N$_3$Y$_4$ (R$\bar{3}$m), spin-orbit: if heavy by phonons alone in r²SCAN, at 300 K → r2SCAN electron-phonon resistivity at 300 K, SOC-corrected where applicable 29.72 uOhm cm, r2SCAN electron mean free path at 300 K, including any spin-orbit correction 10.9 nm
Sc2InC (P63/mmc), spin-orbit: if heavy by phonons alone in r²SCAN, at 300 K → r2SCAN electron-phonon resistivity at 300 K, SOC-corrected where applicable 18.86 uOhm cm, r2SCAN electron mean free path at 300 K, including any spin-orbit correction 15.0 nm
Sc2Mg5N (R-3m), spin-orbit: if heavy by phonons alone in r²SCAN, at 300 K → r2SCAN electron-phonon resistivity at 300 K, SOC-corrected where applicable 17.93 uOhm cm, r2SCAN electron mean free path at 300 K, including any spin-orbit correction 8.6 nm
Zr3B4N (R-3m), spin-orbit: if heavy by phonons alone in r²SCAN, at 300 K → r2SCAN electron-phonon resistivity at 300 K, SOC-corrected where applicable 13.63 uOhm cm, r2SCAN electron mean free path at 300 K, including any spin-orbit correction 12.5 nm
Ga$_2$HfMoNb (Cmmm), spin-orbit: if heavy by the Boltzmann equation for a metal (on r²SCAN's electron-phonon coupling, with PBEsol's spin-orbit correction) → r2SCAN electron-phonon resistivity at 300 K, SOC-corrected where applicable 21.05 uOhm cm, minimum over directions of the phonon-limited resistivity ρ at 300 K (r2SCAN, with SOC correction if any) 9.77 uOhm cm, resistivity anisotropy ρ$_{max}$/ρ$_{min}$ (r2SCAN, with any spin-orbit correction) 5.16, r2SCAN electron mean free path at 300 K, including any spin-orbit correction 10.1 nm, r2SCAN Drude scattering time τ of electrons at 300 K, including any SOC correction 20.2 fs, ρ(300 K) for 8 nm × 8 nm wire (r2SCAN, SOC-corrected where applicable) 16.1 uOhm cm
LiPdGa (P-3m1), spin-orbit: if heavy by phonons alone in r²SCAN, at 300 K → r2SCAN electron-phonon resistivity at 300 K, SOC-corrected where applicable 8.86 uOhm cm, r2SCAN electron mean free path at 300 K, including any spin-orbit correction 11.6 nm
Zr2AsP (P63/mmc), spin-orbit: if heavy by phonons alone in r²SCAN, at 300 K → r2SCAN electron-phonon resistivity at 300 K, SOC-corrected where applicable 26.16 uOhm cm, r2SCAN electron mean free path at 300 K, including any spin-orbit correction 11.9 nm
ScTi2N3 (P-3m1), spin-orbit: if heavy by phonons alone in r²SCAN, at 300 K → r2SCAN electron-phonon resistivity at 300 K, SOC-corrected where applicable 27.33 uOhm cm, r2SCAN electron mean free path at 300 K, including any spin-orbit correction 4.8 nm
B$_2$Pd$_3$ (R$\bar{3}$c), spin-orbit: if heavy by phonons alone in r²SCAN, at 300 K → r2SCAN electron-phonon resistivity at 300 K, SOC-corrected where applicable 16.49 uOhm cm, r2SCAN electron mean free path at 300 K, including any spin-orbit correction 12.6 nm
B$_2$N$_2$ScZr$_2$ (R$\bar{3}$m), spin-orbit: if heavy by phonons alone in r²SCAN, at 300 K → r2SCAN electron-phonon resistivity at 300 K, SOC-corrected where applicable 12.53 uOhm cm, r2SCAN electron mean free path at 300 K, including any spin-orbit correction 15.2 nm
Ca$_2$N$_2$Zr (P$\bar{3}$m1), spin-orbit: if heavy by phonons alone in r²SCAN, at 300 K → r2SCAN electron-phonon resistivity at 300 K, SOC-corrected where applicable 15.67 uOhm cm, r2SCAN electron mean free path at 300 K, including any spin-orbit correction 15.2 nm
BaGe$_2$Te$_3$Ti$_2$ (Cmcm), spin-orbit: if heavy by the Boltzmann equation for a metal (on r²SCAN's electron-phonon coupling, with PBEsol's spin-orbit correction) → r2SCAN electron-phonon resistivity at 300 K, SOC-corrected where applicable 32.11 uOhm cm, ρ$_{ph}$(300 K) along the most conductive axis 20.12 uOhm cm, ratio of the resistivity along the least conductive direction to that along the most conductive 51.65, r2SCAN electron mean free path at 300 K, including any spin-orbit correction 14.6 nm, r2SCAN Drude scattering time τ of electrons at 300 K, including any SOC correction 27.9 fs, ρ(300 K) for 8 nm × 8 nm wire (r2SCAN, SOC-corrected where applicable) 31.0 uOhm cm
Al$_2$NSiZr$_5$ (C2/m), spin-orbit: if heavy by phonons alone in r²SCAN, at 300 K → r2SCAN electron-phonon resistivity at 300 K, SOC-corrected where applicable 148.96 uOhm cm, r2SCAN electron mean free path at 300 K, including any spin-orbit correction 2.0 nm